Simulation summary

compound  case  method  remark  C_Q(²H) [MHz]  EFG asymmetry parameter η
non-crystalline Ga-Zn oxide of metal composition Ga:Zn = 1:2  H atom (of a hydroxyl; nearest O at 0.983 and 2.09 Å; its O has Ga at 1.94 Å (which has 4 O), Zn at 2.04 Å (4 O), Zn at 2.10 Å (4 O)) at interstitial H (charge -1; as a hydroxyl; nearest metals Ga at 2.3 Å, Zn at 2.4 Å, Zn at 2.6 Å, Zn at 2.7 Å and Zn at 3.0 Å)  LAK on r²SCAN geometries  such values missed their lab check, which had only other elements; a learned potential made the glass; metals trap two of the electrons, and in HSE06 such forms are almost never as stable as charge +1; includes a lasting rearrangement of the glass  0.248  0.02
amorphous In-Ga-Zn oxide (In:Ga:Zn = 1:4:1)  H atom (of a hydroxyl; nearest O at 0.966 and 2.35 Å; its O has Zn at 2.01 Å (which has 4 O), In at 2.16 Å (5 O)) at interstitial H (charge -1; as a hydroxyl; nearest metals Zn at 2.7 Å, In at 2.7 Å, In at 3.1 Å, Zn at 3.2 Å and Ga at 3.3 Å)  LAK on r²SCAN geometries  such values missed their lab check, which had only other elements; a learned potential made the glass; metals trap two of the electrons, and in HSE06 such forms are almost never as stable as charge +1  0.303  0.04
non-crystalline In-Ga oxide of metal composition In:Ga = 1:5  H atom (of a hydroxyl; nearest O at 0.987 and 1.87 Å; its O has Ga at 2.03 Å (which has 3 O), Ga at 2.05 Å (5 O), Ga at 2.18 Å (5 O)) at interstitial H (charge -1; as a hydroxyl; nearest metals Ga at 2.5 Å, Ga at 2.5 Å, Ga at 2.6 Å, Ga at 2.6 Å and Ga at 3.0 Å)  HSE06 on r²SCAN geometries  such values missed their lab check, which had only other elements; a learned potential made the glass; metals trap two of the electrons, and in HSE06 such forms are almost never as stable as charge +1  0.230  0.02
amorphous In-Ga-Zn-O (In:Ga:Zn = 2:3:1)  H atom (neighbours In at 1.77 Å (which has 3 O), Ga at 1.85 Å (4 O); nearest O at 2.44 and 2.46 Å; H at 2.19 Å) at an O vacancy holding two H (charge 0; as two H on metals; the missing O was bonded to 1 In and 2 Ga; nearest metals In at 1.9 Å, Ga at 2.0 Å, Ga at 2.5 Å, Ga at 3.2 Å and Ga at 3.6 Å)  HSE06 on r²SCAN geometries  such values missed their lab check, which had only other elements; a learned potential made the glass; includes a lasting rearrangement of the glass  0.075  0.14
non-crystalline In-Ga oxide of metal composition In:Ga = 1:2  H atom (neighbours Ga at 1.60 Å (which has 3 O), In at 2.05 Å (5 O), Ga at 2.12 Å (4 O); nearest O at 2.47 and 2.47 Å) at an O vacancy holding one H (charge +1; as H on metal; the missing O was bonded to 1 In and 2 Ga; nearest metals Ga at 1.8 Å, Ga at 1.9 Å, In at 2.1 Å, Ga at 3.0 Å and Ga at 3.3 Å)  LAK on r²SCAN geometries  such values missed their lab check, which had only other elements; a learned potential made the glass  0.077  0.47
amorphous In-Ga-Zn-O (In:Ga:Zn = 2:1:1)  H atom (of a hydroxyl; nearest O at 0.966 and 2.12 Å; its O has In at 2.12 Å (which has 6 O), In at 2.12 Å (6 O)) at interstitial H (charge +1; as a hydroxyl; nearest metals In at 2.5 Å, In at 2.5 Å, Ga at 2.5 Å, Ga at 2.5 Å and In at 2.9 Å)  LAK on r²SCAN geometries  such values missed their lab check, which had only other elements; a learned potential made the glass  0.294  0.03
amorphous In-Ga-Zn-O (In:Ga:Zn = 5:1:6)  H atom (of a hydroxyl; nearest O at 0.991 and 1.85 Å; its O has In at 2.12 Å (which has 5 O), In at 2.14 Å (5 O), In at 2.63 Å (6 O)) at interstitial H (charge +1; as a hydroxyl; nearest metals Ga at 2.6 Å, In at 2.7 Å, In at 2.8 Å, In at 2.9 Å and Zn at 3.3 Å)  LAK on r²SCAN geometries  such values missed their lab check, which had only other elements; a learned potential made the glass  0.219  0.04
non-crystalline Ga-Zn oxide of metal composition Ga:Zn = 2:1  H atom (of a hydroxyl; nearest O at 0.972 and 2.18 Å; its O has Ga at 1.88 Å (which has 5 O), Zn at 2.01 Å (5 O)) at interstitial H (charge -1; as a hydroxyl; nearest metals Ga at 2.4 Å, Zn at 2.5 Å, Zn at 2.7 Å, Ga at 3.2 Å and Ga at 3.2 Å)  HSE06 on r²SCAN geometries  such values missed their lab check, which had only other elements; a learned potential made the glass; metals trap two of the electrons  0.276  0.06
non-crystalline Ga-Zn oxide of metal composition Ga:Zn = 1:5  H atom (neighbours Zn at 1.64 Å (which has 3 O), Zn at 1.70 Å (3 O); nearest O at 2.56 and 2.58 Å) at interstitial H (charge -1; as H on metal; nearest metals Zn at 1.6 Å, Zn at 1.7 Å, Zn at 2.4 Å, Zn at 2.4 Å and Zn at 3.0 Å)  r²SCAN  such values missed their lab check, which had only other elements; a learned potential made the glass; usually not the lowest form at this charge  -0.048  0.80
non-crystalline In-Ga oxide of metal composition In:Ga = 2:1  H atom (neighbours In at 1.89 Å (which has 5 O), In at 1.97 Å (4 O), In at 2.28 Å (5 O); nearest O at 2.36 and 2.37 Å) at interstitial H (charge -1; as H on metal; nearest metals In at 1.9 Å, In at 2.0 Å, In at 2.3 Å, Ga at 3.2 Å and In at 3.3 Å)  r²SCAN  such values missed their lab check, which had only other elements; a learned potential made the glass; usually not the lowest form at this charge  -0.041  0.66
amorphous In-Ga-Zn-O (In:Ga:Zn = 1:3:6)  H atom (of a hydroxyl; nearest O at 0.981 and 1.69 Å; its O has Ga at 1.96 Å (which has 5 O), Zn at 2.11 Å (5 O)) at interstitial H (charge -1; as a hydroxyl; nearest metals Ga at 2.5 Å, Zn at 2.7 Å, Ga at 2.8 Å, Zn at 2.9 Å and In at 2.9 Å)  r²SCAN  such values missed their lab check, which had only other elements; a learned potential made the glass; metals trap two of the electrons, and in HSE06 such forms are almost never as stable as charge +1; includes a lasting rearrangement of the glass  0.236  0.04
non-crystalline In-Zn oxide of metal composition In:Zn = 1:1  H atom (of a hydroxyl; nearest O at 1.007 and 1.62 Å; its O has In at 2.12 Å (which has 6 O), In at 2.18 Å (6 O)) at interstitial H (charge -1; as a hydroxyl; nearest metals In at 2.5 Å, In at 2.7 Å, In at 2.8 Å, In at 2.8 Å and In at 3.1 Å)  LAK on r²SCAN geometries  such values missed their lab check, which had only other elements; a learned potential made the glass; it may ionize in a larger cell; metals trap two of the electrons, and in HSE06 such forms are almost never as stable as charge +1  0.174  0.09
amorphous In-Ga-Zn oxide (In:Ga:Zn = 3:2:1)  H atom (neighbours In at 1.83 Å (which has 4 O), In at 2.11 Å (4 O), In at 2.37 Å (6 O); nearest O at 2.43 and 2.54 Å) at an O vacancy holding one H (charge -1; as H on metal; the missing O was bonded to 2 In and 1 Ga; nearest metals Ga at 1.7 Å, In at 1.8 Å, In at 2.2 Å, Ga at 3.1 Å and Ga at 3.4 Å)  HSE06 on r²SCAN geometries  such values missed their lab check, which had only other elements; a learned potential made the glass; it may ionize in a larger cell; metals trap two of the electrons, and in HSE06 such forms are almost never as stable as charge +1  0.048  0.26
low-density a-InGaZnO$_4$ (ρ = 5.24 g/cm³)  H atom (neighbours Zn at 1.65 Å (which has 3 O), Ga at 1.96 Å (3 O); nearest O at 2.52 and 2.55 Å) at an O vacancy with one H 2.1 Å away (charge -1; as H on metal; the missing O was bonded to 2 Ga and 1 Zn; the metals nearest to the vacant site are Ga at 1.4 Å, Ga at 1.4 Å, Zn at 1.9 Å, Ga at 3.8 Å and In at 3.8 Å)  LAK on r²SCAN geometries  such values missed their lab check, which had only other elements; a learned potential made the glass; metals trap two of the electrons, and in HSE06 such forms are almost never as stable as charge +1  0.042  0.57
amorphous In-Ga-Zn oxide (In:Ga:Zn = 1:1:2)  H atom (neighbours Zn at 1.60 Å (which has 3 O), Zn at 1.85 Å (4 O); nearest O at 2.58 and 2.74 Å) at an O vacancy holding two H (charge 0; as two H on metals; the missing O was bonded to 1 Ga and 2 Zn; nearest metals Ga at 1.9 Å, Zn at 1.9 Å, Zn at 2.1 Å, Zn at 3.1 Å and Ga at 3.3 Å)  HSE06 on r²SCAN geometries  such values missed their lab check, which had only other elements; a learned potential made the glass  0.065  0.36
non-crystalline In-Zn oxide of metal composition In:Zn = 1:2  H atom (of a hydroxyl; nearest O at 1.028 and 1.52 Å; its O has Zn at 1.95 Å (which has 4 O), Zn at 1.97 Å (4 O), Zn at 2.03 Å (4 O)) at interstitial H (charge +1; as a hydroxyl; nearest metals Zn at 2.3 Å, Zn at 2.4 Å, Zn at 2.6 Å, Zn at 2.6 Å and Zn at 2.6 Å)  r²SCAN  such values missed their lab check, which had only other elements; a learned potential made the glass  0.136  0.07
amorphous Ga-Zn oxide (Ga:Zn = 1:1)  H atom (neighbours Zn at 1.65 Å (which has 3 O), Ga at 1.78 Å (4 O); nearest O at 2.52 and 2.53 Å) at an O vacancy holding one H (charge +1; as H on metal; the missing O was bonded to 1 Ga and 2 Zn; nearest metals Zn at 2.0 Å, Ga at 2.1 Å, Zn at 2.3 Å, Ga at 2.9 Å and Ga at 3.2 Å)  r²SCAN  such values missed their lab check, which had only other elements; a learned potential made the glass  0.064  0.32
amorphous In-Ga-Zn-O (In:Ga:Zn = 1:1:4)  H atom (of a hydroxyl; nearest O at 1.008 and 1.69 Å; its O has Ga at 1.92 Å (which has 5 O), Zn at 2.00 Å (4 O), In at 2.35 Å (6 O)) at interstitial H (charge +1; as a hydroxyl; nearest metals Zn at 2.4 Å, Ga at 2.4 Å, Zn at 2.6 Å, In at 2.7 Å and Ga at 2.8 Å)  r²SCAN  such values missed their lab check, which had only other elements; a learned potential made the glass; includes a lasting rearrangement of the glass  0.179  0.09
amorphous In-Ga-Zn-O (In:Ga:Zn = 10:1:1)  H atom (neighbours Zn at 1.78 Å (which has 5 O), In at 1.92 Å (6 O); nearest O at 2.50 and 2.57 Å) at interstitial H (charge -1; as H on metal; nearest metals Zn at 1.8 Å, In at 1.9 Å, In at 2.9 Å, In at 3.3 Å and In at 3.4 Å)  HSE06 on r²SCAN geometries  such values missed their lab check, which had only other elements; a learned potential made the glass; the structure isn't a minimum in HSE06; usually not the lowest form at this charge  0.040  0.56
amorphous In-Ga-Zn-O (In:Ga:Zn = 3:1:2)  H atom (neighbours Ga at 1.73 Å (which has 4 O), In at 1.92 Å (4 O), In at 2.35 Å (6 O); nearest O at 2.28 and 2.37 Å) at interstitial H (charge -1; as H on metal; nearest metals Ga at 1.7 Å, In at 1.9 Å, In at 2.3 Å, Zn at 3.2 Å and Ga at 3.5 Å)  HSE06 on r²SCAN geometries  such values missed their lab check, which had only other elements; a learned potential made the glass; usually not the lowest form at this charge  -0.043  0.87
non-crystalline Ga-Zn oxide of metal composition Ga:Zn = 5:1  H atom (of a hydroxyl; nearest O at 0.991 and 1.83 Å; its O has Ga at 1.89 Å (which has 4 O), Ga at 1.90 Å (4 O)) at interstitial H (charge +1; as a hydroxyl; nearest metals Ga at 2.4 Å, Ga at 2.5 Å, Ga at 2.7 Å, Ga at 3.1 Å and Ga at 3.4 Å)  HSE06 on r²SCAN geometries  such values missed their lab check, which had only other elements; a learned potential made the glass; includes a lasting rearrangement of the glass  0.221  0.08
amorphous In-Zn oxide (In:Zn = 2:1)  H atom (neighbours In at 1.81 Å (which has 4 O), In at 2.15 Å (5 O); nearest O at 2.58 and 2.64 Å) at an O vacancy holding one H (charge +1; as H on metal; the missing O was bonded to 3 In; nearest metals In at 2.0 Å, In at 2.3 Å, In at 2.4 Å, In at 3.1 Å and In at 3.2 Å)  LAK on r²SCAN geometries  such values missed their lab check, which had only other elements; a learned potential made the glass; the structure isn't a minimum in HSE06  0.043  0.63
amorphous In-Ga-Zn-O (In:Ga:Zn = 4:1:1)  H atom (of a hydroxyl; nearest O at 0.968 and 2.10 Å; its O has Zn at 1.98 Å (which has 4 O), In at 2.17 Å (6 O)) at interstitial H (charge -1; as a hydroxyl; nearest metals Zn at 2.4 Å, In at 2.7 Å, In at 3.1 Å, Ga at 3.1 Å and Ga at 3.2 Å)  LAK on r²SCAN geometries  such values missed their lab check, which had only other elements; a learned potential made the glass; it may ionize in a larger cell; metals trap two of the electrons, and in HSE06 such forms are almost never as stable as charge +1; includes a lasting rearrangement of the glass  0.299  0.05
non-crystalline In-Zn oxide of metal composition In:Zn = 5:1  H atom (of a hydroxyl; nearest O at 0.970 and 2.03 Å; its O has In at 2.26 Å (which has 6 O), In at 2.38 Å (6 O), In at 2.46 Å (6 O)) at interstitial H (charge -1; as a hydroxyl; nearest metals In at 2.5 Å, In at 2.5 Å, In at 2.6 Å, In at 2.9 Å and In at 2.9 Å)  HSE06 on r²SCAN geometries  such values missed their lab check, which had only other elements; a learned potential made the glass; the structure isn't a minimum in HSE06; it may ionize in a larger cell; metals trap two of the electrons, and in HSE06 such forms are almost never as stable as charge +1; includes a lasting rearrangement of the glass  0.279  0.03